According to r²SCAN+rVV10, the reaction Si-O + HCl → Si-Cl + H-O of one molecule with one Si-O bond in bond-switching model of amorphous SiO2 at normal density (at one 1.61 Å bond picked as typical, with the attacked Si bonded to 4 O, and the leaving O to 2 Si at an angle of 146° to the bond) (remark: the glass is a bond-switching model) has a zero-point vibrational energy correction for the pre-reactive complex with respect to the separated molecule and glass of 0.09 eV.

According to r²SCAN+rVV10, the reaction P=O + HCl → P(Cl)-OH of one molecule with one P=O bond in borophosphosilicate glass with three B and two P to 14 Si (modelled as Si28B6P4O75) (at one 1.45 Å bond picked for a low transition state, with the attacked P bonded to 4 O, and the double bond's O to 1 P) (remark: the glass is a bond-switching model) has a zero-point vibrational energy correction for the pre-reactive complex with respect to the separated molecule and glass of 0.06 eV and a zero-point energy correction to the reaction energy (relative to the free gas and the empty glass) of 0.16 eV.

At the r²SCAN+rVV10 level, the reaction Ge-Se + H2 → Ge-H + H-Se of one molecule with one Ge-Se bond in GeSe2 in the amorphous state (at one 2.38 Å bond picked as typical, with the attacked Ge bonded to 4 Se, and the leaving Se to 2 Ge at an angle of 80° to the bond) (remark: a learned potential made the glass) shows a zero-point vibrational energy correction for the pre-reactive complex with respect to the separated molecule and glass of 0.02 eV and a zero-point energy correction to the reaction energy (relative to the free gas and the empty glass) of 0.14 eV.

According to r²SCAN+rVV10, the reaction P-O + CH3OH → P-OCH3 + H-O of one molecule with one P-O bond in PSG with a cation fraction P/(P + Si) of 1/9 (model Si32P4O74) (at one 1.59 Å bond picked for a low product, with the attacked P bonded to 4 O, and the leaving O to 2 P at an angle of 132° to the bond) (remark: the glass is a bond-switching model) has a zero-point vibrational energy correction for the pre-reactive complex with respect to the separated molecule and glass of 0.11 eV and a zero-point energy correction to the reaction energy (relative to the free gas and the empty glass) of 0.06 eV.

According to r²SCAN+rVV10, the reaction Si-O + H2S → Si-SH + H-O of one molecule with one Si-O bond in Si2N2O in the amorphous state (at one 1.64 Å bond picked as typical, with the attacked Si bonded to 1 O and 3 N, and the leaving O to 2 Si at an angle of 133° to the bond) (remark: a learned potential made the glass; other bonds change too) has a zero-point vibrational energy correction for the pre-reactive complex with respect to the separated molecule and glass of 0.16 eV.

At the r²SCAN+rVV10 level, the reaction Si-CH3 + CH3OH → Si-OCH3 + CH4 of one molecule with one Si-CH3 bond in porous organosilicate glass (SiCOH) with a CH3:Si ratio of 2:3 (Si27C18O45H54 model) (at one 1.84 Å bond picked as typical, with the attacked Si bonded to 3 O and 1 C, and the leaving C to 3 H and 1 Si at angles of 111°, 111° and 111° to the bond) (remark: the glass is a bond-switching model) shows a zero-point vibrational energy correction for the pre-reactive complex with respect to the separated molecule and glass of 0.04 eV, a zero-point energy (ZPE) contribution to the transition state energy, referenced to the isolated molecule and the empty glass of -0.07 eV and a change in zero-point energy on reaction, from the free gas and the empty glass to the reacted glass and the free by-product of -0.01 eV.

At the r²SCAN+rVV10 level, the reaction Si-H + H2 → Si-H + H2 of one molecule with one Si-H bond in a-SiCN:H with 21 at.% H (modeled as Si46N32C26H28) (at one 1.46 Å bond picked as typical, with the attacked Si bonded to 1 H and 3 N, and the leaving H to 1 Si) (remark: the glass is a bond-switching model; this glass's gap and easiest reactions may be those of defects) shows a zero-point vibrational energy correction for the pre-reactive complex with respect to the separated molecule and glass of 0.11 eV.

According to r²SCAN+rVV10, the reaction Al-O + H2 → Al-H + H-O of one molecule with one Al-O bond in Zr2Al2O7 in the amorphous state (at one 2.08 Å bond picked as typical, with the attacked Al bonded to 5 O, and the leaving O to 2 Al and 2 Zr at angles of 91°, 94° and 109° to the bond) (remark: a learned potential made the glass) has a zero-point vibrational energy correction for the pre-reactive complex with respect to the separated molecule and glass of 0.20 eV.

At the r²SCAN+rVV10 level, the reaction Si-O + CH3OH → Si-OCH3 + H-O of one molecule with one Si-O bond in CH2-bridged OSG (SiCOH) with CH2 at 25% of the bridging sites (modeled as Si32C16O48H32) (at one 1.62 Å bond picked as typical, with the attacked Si bonded to 3 O and 1 C, and the leaving O to 2 Si at an angle of 133° to the bond) (remark: the glass is a bond-switching model) shows a zero-point vibrational energy correction for the pre-reactive complex with respect to the separated molecule and glass of 0.05 eV and a zero-point energy correction to the reaction energy (relative to the free gas and the empty glass) of 0.09 eV.

At the r²SCAN+rVV10 level, the reaction Ge-S + H2S → Ge-SH + H-S of one molecule with one Ge-S bond in amorphous GeS2 (at one 2.14 Å bond picked for a low transition state, with the attacked Ge bonded to 3 S, and the leaving S to 2 Ge at an angle of 100° to the bond) (remark: a learned potential made the glass) shows a zero-point vibrational energy correction for the pre-reactive complex with respect to the separated molecule and glass of 0.09 eV.

According to r²SCAN+rVV10, the reaction Si-H + HBr → Si-Br + H2 of one molecule with one Si-H bond in amorphous SiC:H dielectric whose H atomic fraction is 42% (represented by Si40C44H60) (at one 1.49 Å bond picked for a low transition state, with the attacked Si bonded to 1 H and 3 C, and the leaving H to 1 Si) (remark: the glass is a bond-switching model) has a zero-point vibrational energy correction for the pre-reactive complex with respect to the separated molecule and glass of 0.04 eV, a zero-point energy (ZPE) contribution to the transition state energy, referenced to the isolated molecule and the empty glass of 0.01 eV and a change in zero-point energy on reaction, from the free gas and the empty glass to the reacted glass and the free by-product of -0.09 eV.

According to r²SCAN+rVV10, the reaction W-O + HF → W-F + H-O of one molecule with one W-O bond in WO3 in the amorphous state (at one 1.93 Å bond picked as typical, with the attacked W bonded to 6 O, and the leaving O to 2 W at an angle of 109° to the bond) (remark: a learned potential made the glass; its cells are open ones, with large voids) has a zero-point vibrational energy correction for the pre-reactive complex with respect to the separated molecule and glass of 0.06 eV.

At the r²SCAN+rVV10 level, the reaction Ge-O + NH3 → Ge-NH2 + H-O of one molecule with one Ge-O bond in GeO2 in the amorphous state (at one 1.76 Å bond picked for a low product, with the attacked Ge bonded to 4 O, and the leaving O to 2 Ge at an angle of 142° to the bond) (remark: a learned potential made the glass) shows a zero-point vibrational energy correction for the pre-reactive complex with respect to the separated molecule and glass of 0.14 eV, a zero-point energy (ZPE) contribution to the transition state energy, referenced to the isolated molecule and the empty glass of 0.08 eV and a zero-point energy correction to the reaction energy (relative to the free gas and the empty glass) of 0.10 eV.

According to r²SCAN+rVV10, the reaction Si-Si + NH3 → Si-NH2 + H-Si of one molecule with one Si-Si bond in Si-rich hydrogenated amorphous silicon nitride (a-SiN:H, 13 at.% H, Si52N56H16 supercell) (at one 2.37 Å bond picked as typical, with the attacked Si bonded to 2 N and 2 Si, and the leaving Si to 1 H, 2 N and 1 Si at angles of 100°, 114° and 119° to the bond) (remark: the glass is a bond-switching model) has a zero-point vibrational energy correction for the pre-reactive complex with respect to the separated molecule and glass of 0.07 eV.